{"compound": "Pd2MgSr8", "space_group": "No. 12", "method": "r2SCAN meta-GGA", "partial DOS of Sr 4d states at EF per eV and Sr atom": 0.87, "partial DOS of Pd 4d states at EF per eV and Pd atom": 0.096}
{"compound": "Al2InPt2PdZr3", "space_group": "No. 38", "method": "r2SCAN meta-GGA", "partial DOS of Zr 4d states at EF per eV and Zr atom": 0.43, "partial DOS of Pd 4d states at EF per eV and Pd atom": 0.066, "partial DOS of Pt 5d states at EF per eV and Pt atom": 0.14, "partial DOS of In 5s states at EF per eV and In atom": 0.016, "partial DOS of In 5p states at EF per eV and In atom": 0.12, "partial DOS of Al 3p states at EF per eV and Al atom": 0.11}
{"compound": "Ga12PdNd2", "space_group": "No. 125", "method": "r2SCAN meta-GGA", "partial DOS of Nd 5d states at EF per eV and Nd atom": 0.37, "partial DOS of Pd 4d states at EF per eV and Pd atom": 0.11, "partial DOS of Ga 4s states at EF per eV and Ga atom": 0.056, "partial DOS of Ga 4p states at EF per eV and Ga atom": 0.16}
{"compound": "InMnV6", "space_group": "No. 200", "method": "r2SCAN meta-GGA", "partial DOS of V 3d states at EF per eV and V atom": 0.63, "partial DOS of Mn 3d states at EF per eV and Mn atom": 0.58, "partial DOS of In 5s states at EF per eV and In atom": 0.010, "partial DOS of In 5p states at EF per eV and In atom": 0.082}
{"compound": "CrB-type tantalum monoboride", "method": "r2SCAN meta-GGA", "partial DOS of Ta 5d states at EF per eV and Ta atom": 0.35, "partial DOS of B 2p states at EF per eV and B atom": 0.043}
{"compound": "La2Pd3Ga4Sn", "space_group": "P-4m2", "method": "r2SCAN meta-GGA", "partial DOS of Sn 5p states at EF per eV and Sn atom": 0.22}
{"compound": "GaRh6Ti5", "space_group": "No. 71", "method": "r2SCAN meta-GGA", "partial DOS of Ti 3d states at EF per eV and Ti atom": 0.94, "partial DOS of Rh 4d states at EF per eV and Rh atom": 0.29, "partial DOS of Ga 4s states at EF per eV and Ga atom": 0.064, "partial DOS of Ga 4p states at EF per eV and Ga atom": 0.41}
{"compound": "InPd6Ba2As", "space_group": "No. 166", "method": "r2SCAN meta-GGA", "partial DOS of Ba 5d states at EF per eV and Ba atom": 0.081, "partial DOS of Pd 4d states at EF per eV and Pd atom": 0.15, "partial DOS of In 5s states at EF per eV and In atom": 0.002, "partial DOS of In 5p states at EF per eV and In atom": 0.085, "partial DOS of As 4s states at EF per eV and As atom": 0.002, "partial DOS of As 4p states at EF per eV and As atom": 0.29}